ScGaO3 (Pnma), +1.5% uniaxial strain along [001], other dimensions held
functional: r²SCAN
theoretical lowest direct bandgap: 4.584 eV

cubic caesium lead fluoride (Pm-3m, No. 221), under uniaxial strain of +1.5% in the [001] direction, other dimensions fixed
functional: HSE06
theoretical lowest direct bandgap: 3.732 eV